Simulation summary

formula; symmetry; functional; remark; highest zone-center phonon [cm-1]
Fe4Pd3Ni; C2/m, no. 12; DFT (PBEsol); without LO-TO splitting; 278